Computed values

titanium trisulfide (space group P21/m), Al_S center (site 2 of 3), 1 in 24
functional: rVV10
remark: doubtful: the moment doesn't fit the electron count, so bands are partly filled on this k-mesh
total spin moment m_s of the cell: 0.803 μ_B
highest spin moment of any atom: 0.181 μ_B

Bi3Sb3Se2Te7 (space group P1), V_Bi⁰ center (next to 1 Se and 5 Te), 30-atom cell, from the pure elements
functional: r²SCAN+rVV10
formation energy: 2.0 eV

magnesium selenide (space group P42/mnm), Bi_Se center, 1 in 16
functional: MS2
remark: doubtful: it includes the strain energy of another functional's geometry
substitution energy E_sub: 4.0 eV

Ga4Al3Sb7 (space group P1), Si_Al center (site 1 of 2), 1 in 6
functional: optB88-vdW
calculated energy separation between the highest filled and lowest empty states: 0.000 eV

bixbyite indium oxide, Mn_In center (site 1 of 2), 1 in 16
functional: vdW-DF-cx
total spin moment m_s of the cell: 3.926 μ_B
highest spin moment of any atom: 3.626 μ_B

Hf2Zr2C3O (space group R-3m), N_O center, 1 in 4
functional: r²SCAN
substitution energy E_sub: 1.5 eV

Ba3NF3 (space group P21/m), Se_N center, 1 in 4
functional: optB88-vdW
remark: doubtful: it includes the strain energy of another functional's geometry
substitution energy E_sub: -0.6 eV

BaMgAu2Ga (space group I-4m2), (100) surface, 6.6 Å film
functional: r²SCAN+SOC
remark: doubtful
density of states within about 0.2 eV of the Fermi energy: 0.448 states/eV per atom